According to DFT-r2SCAN, ScNiAl6 in R-3m has a magnetic moment per atom of 0.00 μB/atom.
At the DFT-r2SCAN level, the Lu-Ta-Os compound LuTaOs$_{2}$ in #225 (nonmagnetic calculation) shows a heat of formation of -0.43 eV/atom.
At the DFT-r2SCAN level, L12 scandium trialuminide shows a magnetic moment per atom of 0.00 μB/atom.
At the r2SCAN+U level, the bismuth manganese oxide Bi$_{2}$Mn$_{2}$O$_{7}$ in #227 shows a heat of formation of -1.60 eV/atom.